{"formula": "InGaZnO₄ in a low-density amorphous state at 5.24 g/cm³", "case": "Ga atom (with a share of the trapped electrons; neighbours O at 1.86, 1.89 and 1.90 Å; nearest metal In at 2.64 Å; 4.2 Å from the defect) at interstitial H (charge -1; as a hydroxyl; nearest metals Zn at 2.5 Å, Ga at 2.5 Å, In at 2.6 Å, In at 2.7 Å and Zn at 3.0 Å)", "xc": "LAK on r²SCAN geometries", "remark": "such values missed their lab check; a learned potential made the glass; metals trap two of the electrons, and in HSE06 such forms are almost never as stable as charge +1; includes a lasting rearrangement of the glass", "quadrupole coupling C_Q of ⁷¹Ga [MHz]": 15.0, "field-gradient asymmetry η": 0.81}